{"compound": "the reaction SiBrCH3* → CH3* + SiBr* on Si-terminated NbSi2(10-12)", "method": "RPBE//rev-vdW-DF2", "remark": "not checked against measurements", "ΔE of reaction with adsorbates at infinite separation [eV]": -0.43}
{"compound": "gas-phase dissociation CoMe(CO)2 → Co(CO)2 + CH3", "method": "ωB97M-V//ωB97X-D3(BJ)", "remark": "not checked against measurements; the double hybrid and the other functionals disagree", "BDE(0 K) [eV]": 1.96}
{"compound": "CH₃N(C)CH₂CN(CH₃)CH₃* on Ni(111)", "method": "RPBE//rev-vdW-DF2", "remark": "the same calculation in rev-vdW-DF2 missed its lab check", "E_f [CH₄(g)/NH₃(g)/H₂(g) reference] [eV]": 9.06}
{"compound": "layered hexagonal (held flat) GaN with Y on 8.33% of the cation sites", "system": "clamped to the wurtzite phase's (0001) plane at -2% biaxial strain, one quasi-random Ga44Y4N48 cell", "method": "PBEsol", "remark": "not checked against measurements", "energy relative to the wz film [meV per formula unit]": 560.4}
{"compound": "Zr(NEtMe)4 adsorbed on bare β-Ga2O3(010)", "system": "coverage 0.49 × 10¹⁴ cm⁻², molecular state", "method": "RPBE-D3//r2SCAN+rVV10", "remark": "not checked against measurements; partly dissociated, with a bond stretched by over 18%; the surface is metastable, as it has a lower form; a bond of the surface opens", "Ead (negative values indicate attraction to the surface) [eV]": -4.58}
{"compound": "the reaction cyclo[CH(SiCl)CHCHCHCH]* → cyclo[CH(Si)CHCHCHCH]* + Cl* on Co/Si-terminated CoSi(100)", "method": "optB88-vdW//rev-vdW-DF2", "remark": "the same calculation in rev-vdW-DF2 missed its lab check; the saddle has no imaginary mode on a rigid slab; the saddle is mainly another motion than the bond's breaking", "reaction barrier measured from the adsorbed reactant [eV]": 0.47}
{"compound": "polar dissociation of an isolated TiF₂(NH₃) molecule to TiF(NH₃)⁺ and F⁻ by electron impact", "method": "PBE0-D3(BJ)//ωB97X-D3(BJ)", "remark": "not checked against measurements", "0 K thermochemical threshold energy [eV]": 9.13}
{"compound": "α-cristobalite SiO₂(101) with 4.9 single Si-OH groups per nm²", "system": "reaction O-H* + HfBr4 → O-HfBr3* + HBr (first ligand exchange), surface supercell of 1.63 nm²", "method": "ωB97M-V//r2SCAN+rVV10", "remark": "r2SCAN+rVV10 missed its lab check on barriers; a lower path may exist", "barrier height referenced to the adsorbed state [eV]": 0.80, "ETS relative to separated reactants [eV]": -0.40, "reverse barrier from an intermediate [eV]": 0.65, "overall energy barrier including desorption (largest rise from any state to a later one) [eV]": 0.80}
{"compound": "gas-phase addition pathway from MoO₂Br₂ + Si₂H₆ to MoO(SiH₃O)(SiH₃)Br₂", "method": "PW6B95-D3(BJ)//ωB97X-D3(BJ)", "remark": "not checked against measurements", "ΔH_rxn at 298 K [kJ/mol]": -69.1}
{"compound": "diamond cubic Si", "space_group": "Fd-3m", "system": "Pt on Si's site next to interstitial H, charge -1, C1 but nearly Cs symmetry, local vibrational mode: the highest of 3, mainly a stretch of Pt-H", "method": "r²SCAN", "remark": "the ground state's spin is unsure", "ν_anh(0→1) of the uncoupled mode [cm-1]": 1901, "first overtone ν02 (anharmonic) [cm-1]": 3692, "anharmonic fundamental wavenumber with deuterium substituted for hydrogen [cm-1]": 1370, "hydrogen-to-deuterium ratio of anharmonic vibrational wavenumbers": 1.387, "relative anharmonic shift from the harmonic wavenumber [%]": -5.5}
{"compound": "formation of atomic Cu and SiCl₄ from CuCl and SiCl₃ by gas-phase abstraction", "method": "PBE0-D3(BJ)//ωB97X-D3(BJ)", "remark": "the same calculation in ωB97M-V missed its lab check on transition metals' reaction enthalpies", "ΔH_rxn at 298 K [kJ/mol]": -93.7}
{"compound": "O on C's site in a stack of monoclinic HfO₂(001) between Ti₃AlC(001) electrodes", "system": "in the electrode, 2.1 Å from interface 1, coordinated by 6 Ti, 7.5×10¹³ cm⁻²", "method": "r²SCAN", "remark": "one site in one model", "minimum bond length at the O atom (O–Ti bond) [Å]": 2.02, "Bader charge of the O atom [e]": -1.53}
{"compound": "first intermediate in the aqueous cleavage of the Si-Ge bond of SiH2F-GeH3 (a cluster model of SiGe) by water", "system": "3 further explicit waters, in pure water, associative path; at this point: adduct", "method": "B3LYP-D4/C-PCM", "d(Si–Ge) for the bond to the leaving group [Å]": 2.408, "silicon–oxygen distance in the new bond [Å]": 1.875, "angle between the newly formed bond and the leaving-group bond [°]": 89}
{"compound": "pseudomorphic Pt on Fe(100)", "system": "3 monolayers", "method": "r2SCAN+rVV10", "remark": "the program warned about an electronic state", "work function, φ [eV]": 5.78, "shortest interfacial bond length to substrate Fe [Å]": 2.57, "q_Bader per atom (first layer) [e]": -0.45, "abs(ms) per atom in the topmost layer, Hirshfeld partitioning [μ_B]": 0.40, "surface d-band center vs. EF, top layer [eV]": -2.18}
{"compound": "the gas-phase reaction MoO2Br2 + cyclo[NHSiH2NHSiH2] → MoO2(cyclo[NSiH2NHSiH2])Br + HBr", "system": "second reactant: a molecular model of a silazane ring of two Si; surface modeled: silicon nitride", "method": "ωB97X-D3(BJ)", "Mo–Br interatomic distance for the bond that reacts in the first reactant [Å]": 2.38, "MBO(Mo–Br) for the reacting bond in the first reactant": 1.03, "first reactant's Hirshfeld charge on molybdenum [e]": 0.83}
{"compound": "180° ferroelectric domain wall lying in the (11-20) plane of wurtzite CdSe", "system": "IDB with armchair geometry", "method": "r2SCAN+rVV10", "mean Cd bond length in the bulk-like region of a domain [Å]": 2.642, "average bond length of Cd at the domain wall [Å]": 2.647, "mean bond length of Cd at the moving wall's transition state [Å]": 2.636}
{"compound": "gas-phase dissociative ionization e⁻ + ZnEtBr → ZnEt + Br⁺ + 2 e⁻", "method": "ωB97M-V//ωB97X-D3(BJ)", "remark": "not checked against measurements", "0 K thermochemical threshold energy [eV]": 15.74}
{"compound": "gas-phase reaction GeF → Ge + F", "method": "a collision-limit estimate on ωB97M-V//PBE0-D3(BJ)", "remark": "not checked against measurements", "log10 of an upper bound on the high-pressure rate constant in s⁻¹ at 200 °C": -41.0, "log10 of an upper bound on the high-pressure rate constant in s⁻¹ at 300 °C": -31.3, "log10 of an upper bound on the high-pressure rate constant in s⁻¹ at 400 °C": -24.4}
{"compound": "O vacancy near the interface of SiO₂ on the ±c polar faces of 4H-SiC", "system": "5.2 Å into the amorphous SiO2 from interface 1, the Si face, (0001), of 4H-SiC against SiO2, total charge 0, reaction: Si-Si + HF → Si-F + H-Si", "method": "HSE06 + transition-state theory with a kT/h prefactor", "remark": "one path at one site in one model; not checked against measurements", "lg(kf/s⁻¹), ZPE-corrected, at 125 °C": -4.9, "lg(kf/s⁻¹), ZPE-corrected, at 400 °C": 2.6, "base-10 logarithm of the reverse rate constant (s⁻¹) including zero-point energy at 125 °C": -34.5, "base-10 logarithm of the reverse rate constant (s⁻¹) including zero-point energy at 400 °C": -14.9}
{"compound": "wurtzite AlN", "space_group": "P6₃mc, no. 186", "system": "Li_{Al}, ground-state structure at each charge state q", "method": "HSE06", "remark": "not checked against measurements", "P_min (q = -1, EF at VBM), lowest principal value of the elastic dipole tensor Pij (P > 0 for expansion) [eV]": -4.4, "intermediate principal value of the elastic dipole tensor (positive = expansive) for charge state -1, Fermi level at the VBM [eV]": 10.4, "most positive principal value of the elastic dipole tensor for charge state -1, Fermi level pinned at the VBM (positive for an expansive defect) [eV]": 10.4}
{"compound": "3C-SiC", "space_group": "F-43m, no. 216", "system": "Fe_{C}, charge state +1, 1 unpaired electron, off-center Fe, resembling a vacancy-interstitial pair", "method": "r2SCAN + T-matrix", "remark": "not checked against measurements; the defect's scattering is probably a little low; a weak resonance can come from the cell's size; leaves out scattering by the defect's spin or reorientation", "resonant frequency of phonon–defect scattering [THz]": 3.7}
{"compound": "vapor-phase conversion of IrCl₃ into IrHCl₄ via HCl oxidative addition", "method": "transition-state theory with Eckart tunneling on PW6B95-D3(BJ)//ωB97X-D3(BJ)", "remark": "the same calculation in ωB97M-V missed its lab check on rates; may be far slower at low pressure; strong spin-orbit coupling is left out", "decadic logarithm of the reaction rate constant in cm³ per molecule per second at 100 °C in the high-pressure limit": -13.5, "decadic logarithm of the reaction rate constant in cm³ per molecule per second at 200 °C in the high-pressure limit": -13.4, "decadic logarithm of the reaction rate constant in cm³ per molecule per second at 300 °C in the high-pressure limit": -13.4, "decadic logarithm of the reaction rate constant in cm³ per molecule per second at 400 °C in the high-pressure limit": -13.3}
{"compound": "O vacancy near the interface of orthorhombic Hf₀.₅Zr₀.₅O₂(100) on amorphous SiO₂", "system": "in orthorhombic Hf₀.₅Zr₀.₅O₂, 0.4 Å from interface 2, at a mixed 1Hf/1Zr coordinated site", "method": "HSE06", "remark": "one site in one model; this method missed its lab check", "effective U for charge state +1 [eV]": -0.14}
{"compound": "Pd3Be", "space_group": "Cmcm", "system": "r2SCAN structure, axes a < c < b", "method": "HSE06 + Boltzmann transport with a constant mean free path", "remark": "the same calculation in r2SCAN missed its lab check", "apparent carrier concentration from the magnitude of the mean Hall coefficient at 295 K [×10²² cm⁻³]": 3.68, "295 K Hall mobility per nm of MFP [cm²/Vs]": 1.42}